* slab model of the monoclinic Hf0.5Zr0.5O2 (-111) surface (P21/c, free-standing, 5 cation layers), Hf and Zr in alternate planes, with 1 H2O taken up on each face per 44 Å² cell: r2SCAN+rVV10 (remark: not checked against measurements) relative energy (references: bulk monoclinic P21/c and free H2O, 0 K) 226.8 meV per cation
* a free-standing (110) film of 6 cation layers cut from tetragonal (P42/nmc) ZrO2, indexed on a 3.6 × 3.6 × 5.2 Å cell, with 1 H2O taken up on each face per 26 Å² cell: PBEsol on r2SCAN+rVV10 geometries (remark: not checked against measurements; it may have no barrier to the lower form; only metastable) relative energy (references: bulk monoclinic P21/c and free H2O, 0 K) 279.5 meV per cation